{"compound": "amorphous InGaZnO4 of low density (5.24 g/cm³)", "system": "O atom (bonded to 1 In and 2 Ga; 3.96 Å from the defect) at an O vacancy holding one H (charge +1; as H on metal; the missing O was bonded to 1 In, 1 Ga and 1 Zn; nearest metals Zn at 1.8 Å, In at 2.0 Å, Ga at 2.8 Å, Zn at 3.0 Å and Zn at 3.3 Å)", "method": "r2SCAN", "remark": "not checked against measurements; a learned potential made the glass; the structure isn't a minimum in HSE06; without the cell's charged background, about 0.2 eV higher per unit of positive charge; with the core hole its sign may differ", "initial-state contribution to the O 1s binding energy shift from the average over O atoms in the defect-free film [eV]": 0.42, "O 1s binding energy shift without final-state effects, relative to the same atom in the absence of the defect [eV]": -0.01}